Simulation summary

compound & symmetry & system & theory & remark & result \\
\hline
bare TiN(100) & - & reaction Ru(C6H6)(chd) → Ru(chd)* + C6H6* (Ru(C6H6)(chd) = (benzene)(1,3-cyclohexadiene)ruthenium) at a full inhibitor layer of butanethiol (bound by BuSH → C4H9S* + ½ H2; 5.6 per nm²), 1.78 nm² cell & rev-vdW-DF2//r2SCAN+rVV10 & not checked against measurements; from a constrained structure, not a true saddle; its electronic state is in doubt; the inhibitors move aside, over an unknown barrier; the reference layer relaxed to a lower form & activation energy from the adsorbed state 6.60 eV \\
the reaction cyclo[C(C)CHCHCHCH]* → cyclo[C(C)CCHCHCH]* + H* on Ir(211) & - & - & optB88-vdW//rev-vdW-DF2 & the same calculation in rev-vdW-DF2 missed its lab check & energy barrier for the surface reaction from the adsorbed initial state 0.93 eV \\
interstitial hydrogen in amorphous indium gallium zinc oxide (In:Ga:Zn = 2:1:2) & - & - & HSE06 hybrid DFT & a learned potential made the glass; probably too shallow; leaves out levels buried in the valence band & scatter (standard deviation) over sites of the occupied Kohn-Sham level of H, q = -1 0.21 eV \\
Si–Si bond rupture in aqueous medium with NH2O⁻ as the etching species (silicon represented by the cluster Si(OH)3–SiH3) & - & extra explicit waters: 3, etchant: 1 M, mechanism: associative & DLPNO-CCSD(T)/CBS//B3LYP-D4 plus ωB97M-V/SMD solvation & this method missed its lab check; B3LYP-D4 and ωB97M-V disagree, so the saddle may be misplaced & activation free energy at 25 °C (largest rise from the reactants or any earlier minimum) 47.2 kJ/mol; per-bond log10 TST rate (rate in s⁻¹) for 1 M etchant at T = 25 °C 4.5 \\
gas-phase reaction Ti(NMe2)3(acac) → Ti(NMe2)3 + acac & - & acac: acetylacetonato & a collision-limit estimate on r2SCAN-D4//PBE0-D3(BJ) & not checked against measurements & common logarithm of an upper bound on the high-pressure-limit rate constant in s⁻¹ at 200 °C -27.4; common logarithm of an upper bound on the high-pressure-limit rate constant in s⁻¹ at 300 °C -19.0; common logarithm of an upper bound on the high-pressure-limit rate constant in s⁻¹ at 400 °C -13.0 \\
LaRhZn & Pnma & r2SCAN structure, axes b < a < c & HSE06 + Boltzmann transport with a constant relaxation time & the same calculation in r2SCAN missed its lab check on Hall coefficients for a constant mean free path; a component's sign depends on the scattering that is assumed; so anisotropic that a polycrystal's value can lie far from the mean & ordinary Hall coefficient for B ∥ a and ω_cτ ≪ 1 at 295 K (R_H < 0 for electrons) -6.60 ×10⁻¹⁰ m³/C; ordinary Hall coefficient R_0 at 295 K in a weak field parallel to b (negative for electron-like carriers) -5.22 ×10⁻¹⁰ m³/C; initial slope dρ_H/dB of the ordinary Hall resistivity at 295 K for B ∥ c (negative if electron-like) -0.546 ×10⁻¹⁰ m³/C; ordinary Hall effect (OHE) coefficient averaged over orientations at 295 K (weak field, negative for electrons) -4.12 ×10⁻¹⁰ m³/C \\
atomic chlorine adsorbed on Si-terminated NiSi2(111) & - & - & RPBE//rev-vdW-DF2 & the same calculation in rev-vdW-DF2 missed its lab check on binding energies & harmonic Gibbs free energy of adsorption at 10 Pa and 200 °C -2.24 eV; harmonic Gibbs free energy of adsorption at 10 Pa and 300 °C -2.04 eV; harmonic Gibbs free energy of adsorption at 10 Pa and 400 °C -1.84 eV \\
gaseous c-C4F6 & - & name: hexafluorocyclobutene & PBE0-D3(BJ)//ωB97X-D3(BJ) & - & vertical IP 11.45 eV; adiabatic ionization potential 10.87 eV \\